When a silver-for-hafnium substitution (Ag_Hf) in monoclinic hafnium oxide (spin state with total moment 1 μB for defect charge +2 and 0 μB for defect charge +1, metastable form of the defect at charge +1) is calculated with DD-r²SCAN (remark: the host also self-traps holes; such values missed their lab check), the Franck-Condon photoionization energy for hole release from charge +2 is 1.95 eV. We ran HSE06 on a germanium-for-silicon substitution (Ge_Si) in alpha-quartz silica (overall spin moment 0 μB when the defect charge is 0, 1 μB when it is -1) (remark: the same atoms are lower as another defect; such energies were too low in their lab check) and found that its optical ionization energy (vertical) for electron detrapping from charge -1 is 3.38 eV and its vertical emission energy for radiative hole capture at charge state -1 is 4.45 eV. When an antimony-for-aluminum substitution (Sb_Al) in alpha-alumina (overall spin moment 0 μB when the defect charge is 0, 1 μB when it is -1) is calculated with HSE06 (remark: such energies were too low in their lab check), the optical ionization energy (vertical) for electron detrapping from charge -1 is 3.03 eV and the vertical emission energy for radiative hole capture at charge state -1 is 5.08 eV. When a germanium-for-zirconium substitution (Ge_Zr) in monoclinic zirconia [P2_1/c, No. 14] (overall spin moment 1 μB when the defect charge is +1, 0 μB when it is 0) is calculated with r²SCAN (remark: the host also self-traps holes; such energies were too low in their lab check), the Franck-Condon photoionization energy for hole release from charge +1 is 1.00 eV. When a molybdenum-for-silicon substitution (Mo_Si) in 4H-silicon carbide (Si_k site, net magnetic moment 2 μB when the charge is 0 and 3 μB when it is -1) is calculated with r²SCAN (remark: the spin is unsure; one charge would lose its carrier to a band; such energies were too low in their lab check), the optical ionization energy (vertical) for electron detrapping from charge -1 is 0.17 eV and the vertical emission energy for radiative hole capture at charge state -1 is 2.44 eV. We ran r²SCAN on a vacancy of La in hexagonal La2O3 [P-3m1] (net spin 1 μB at charge -2 and 0 μB at charge -3) (remark: one charge is never the lowest (negative U); the host also self-traps holes; such energies were too low in their lab check) and found that its Franck-Condon photoionization energy for hole release from charge -2 is 1.58 eV. We ran HISS on a gallium interstitial (Ga_i) in monoclinic IGZO [P2/m, No. 10] (ordered-cation model, N↑ − N↓ equivalent to 1 μB at q = +2 and 0 μB at q = +1, q = +2 not in its lowest-energy configuration but a metastable one) (remark: one charge is never the lowest (negative U); the same atoms are lower as another defect; such values missed their lab check) and found that its optical ionization energy (vertical) for electron detrapping from charge +1 is 1.94 eV and its vertical emission energy for radiative hole capture at charge state +1 is 2.10 eV. We ran DD-r²SCAN on the vacancy–indium complex (Vac_N–In_Ga) in wurtzite gallium nitride (overall spin moment 0 μB when the defect charge is +1, 1 μB when it is 0) (remark: such values missed their lab check) and found that its optical ionization energy (vertical) for electron detrapping from charge 0 is 1.16 eV and its vertical emission energy for radiative hole capture at charge state 0 is 2.53 eV. When the silicon–tin complex (Si_i–Sn_Si) in c-silicon (overall spin moment 0 μB when the defect charge is +2, 1 μB when it is +1) is calculated with r²SCAN (remark: one charge is never the lowest (negative U); such energies were too low in their lab check), the optical ionization energy (vertical) for electron detrapping from charge +1 is 0.59 eV and the vertical emission energy for radiative hole capture at charge state +1 is 0.18 eV. We ran HISS on an arsenic-for-nitrogen substitution (As_N) in beta-silicon nitride [P6_3/m, No. 176] (N sublattice position coordinated by 3 Si atoms, mean separation 1.74 Å, total spin magnetization 0 μB (charge state -2), 1 μB (charge state -3)) (remark: it has rearranged away from the named sites; one charge is never the lowest (negative U); such values missed their lab check) and found that its optical ionization energy (vertical) for electron detrapping from charge -3 is 1.75 eV and its vertical emission energy for radiative hole capture at charge state -3 is 4.87 eV. We ran HSE06 on a carbon interstitial defect (C_i) in β-gallium oxide (spin state with total moment 1 μB for defect charge +1 and 0 μB for defect charge 0, metastable form of the defect at charge +1) (remark: one charge is never the lowest (negative U); such energies were too low in their lab check) and found that its optical ionization energy (vertical) for electron detrapping from charge 0 is 2.59 eV. We ran HISS on a phosphorus-for-silicon substitution (P_Si) in hafnon (hafnium silicate) (overall spin moment 1 μB when the defect charge is -2, 0 μB when it is -3) (remark: one charge is never the lowest (negative U); it has rearranged away from the named sites; such values missed their lab check) and found that its optical ionization energy (vertical) for electron detrapping from charge -3 is 3.95 eV and its vertical emission energy for radiative hole capture at charge state -3 is 4.26 eV. We ran DD-r²SCAN on a carbon-vacancy complex (Vac_Ge–C_Ge) in germanium-I (overall spin moment 2 μB when the defect charge is -2, 1 μB when it is -3) (remark: the spin is unsure; less sure for a partly filled level; depends on the cell's size; such values missed their lab check) and found that its optical ionization energy (vertical) for electron detrapping from charge -3 is 0.16 eV, its vertical emission energy for radiative hole capture at charge state -3 is 0.55 eV and its Franck-Condon photoionization energy for hole release from charge -2 is 0.66 eV.